At the PBEsol on HSE06 geometries level, the (V_Al–B_Al) defect complex in wurtzite AlN (P63mc) (charge -1, spin 1, about C1 symmetry, nucleus: N with 3 Al at 1.87 Å, 3.49 Å from the atom with the most spin) shows an isotropic part of the nitrogen-14 hyperfine tensor of 9.54 MHz, a ¹⁴N anisotropic hyperfine constant b (A∥ = a + 2b) of 13.2 MHz, a CQ(¹⁴N) of 3.60 MHz and a spin density integrated over the atom's Voronoi cell of 0.582 electrons. According to DFT-HSE06, the (V_Y–N_O) defect complex in cubic Y2O3 (charge 0, spin 1, on the Y site with 6 O at a mean 2.28 Å, about C1 symmetry, nucleus: N with 1 O at 1.26 Å and 2 Y at 2.70 to 2.75 Å, part of the defect and with the most spin) has an isotropic part of the nitrogen-14 hyperfine tensor of 22.1 MHz, a ¹⁴N anisotropic hyperfine constant b (A∥ = a + 2b) of -18.4 MHz, a CQ(¹⁴N) of 2.03 MHz, an EFG asymmetry parameter η of 0.42, a spin density integrated over the atom's Voronoi cell of 1.342 electrons and a s-orbital spin population in the atom's PAW sphere of 0.032 electrons. At the PBEsol on HSE06 geometries level, a V_B center in h-BN (at the measured lattice, charge 0, spin 1/2, about C2v symmetry, nucleus: N with 3 B at 1.44 to 1.45 Å, 2.38 Å from the atom with the most spin, mean of 4 alike) (remark: may be spin-contaminated) shows an isotropic part of the nitrogen-14 hyperfine tensor of 10.3 MHz, a ¹⁴N anisotropic hyperfine constant b (A∥ = a + 2b) of 2.76 MHz and a spin density integrated over the atom's Voronoi cell of 0.043 electrons. According to PBEsol on HSE06 geometries, the (Ti_Si–Si_N) defect complex in β-Si3N4 (charge 0, spin 1/2, on the N site with 3 Si at a mean 1.73 Å, about Cs symmetry, nucleus: N with 3 Si at 1.75 to 1.85 Å and 1 Ti at 2.35 Å, 2.35 Å from the atom with the most spin) has an isotropic part of the nitrogen-14 hyperfine tensor of -2.76 MHz, a ¹⁴N anisotropic hyperfine constant b (A∥ = a + 2b) of -0.30 MHz, a CQ(¹⁴N) of -1.06 MHz and a spin density integrated over the atom's Voronoi cell of 0.011 electrons. At the r²SCAN on HSE06 geometries level, Ca on Ga's site next to Fe on Ga's site in wurtzite GaN (P63mc) (charge 0, spin 2, about Cs symmetry, nucleus: N with 1 Fe at 1.82 Å, 2 Ga at 1.96 Å and 1 Ca at 2.28 Å, 1.82 Å from the atom with the most spin) (remark: in a test radical the isotropic part was over 25% off the all-electron value) shows an isotropic part of the nitrogen-14 hyperfine tensor of 4.58 MHz and a ¹⁴N anisotropic hyperfine constant b (A∥ = a + 2b) of -2.61 MHz. According to PBEsol on HSE06 geometries, the (N_O–N_O) defect complex in rutile SnO2 (charge +1, spin 1/2, about C1 symmetry, nucleus: N with 1 N at 1.42 Å and 2 Sn at 2.09 to 2.13 Å, part of the defect and with the most spin) (remark: this charge is never the stable one) has an isotropic part of the nitrogen-14 hyperfine tensor of 21.2 MHz, a ¹⁴N anisotropic hyperfine constant b (A∥ = a + 2b) of 29.1 MHz, a CQ(¹⁴N) of -3.86 MHz and a spin density integrated over the atom's Voronoi cell of 0.582 electrons. At the r²SCAN on HSE06 geometries level, the (N_O–C_N) defect complex in Si2N2O (Cmc21) (charge +1, spin 1/2, about C1 symmetry, nucleus: N with 1 C at 1.48 Å and 2 Si at 1.71 to 1.87 Å, part of the defect and with the most spin) (remark: in a test radical the isotropic part was over 25% off the all-electron value) shows an isotropic part of the nitrogen-14 hyperfine tensor of 29.8 MHz and a ¹⁴N anisotropic hyperfine constant b (A∥ = a + 2b) of 22.7 MHz. According to DFT-HSE06, a N_O center in zircon-type ZrSiO4 (charge +2, spin 1/2, about C1 symmetry, nucleus: N with 1 O at 1.40 Å, 1 Si at 1.83 Å and 1 Zr at 2.21 Å, part of the defect and with the most spin) (remark: a lower, rearranged state exists) has an isotropic part of the nitrogen-14 hyperfine tensor of 38.9 MHz, a ¹⁴N anisotropic hyperfine constant b (A∥ = a + 2b) of 42.3 MHz, a CQ(¹⁴N) of -6.53 MHz, an EFG asymmetry parameter η of 0.62, a spin density integrated over the atom's Voronoi cell of 0.802 electrons and a s-orbital spin population in the atom's PAW sphere of 0.024 electrons.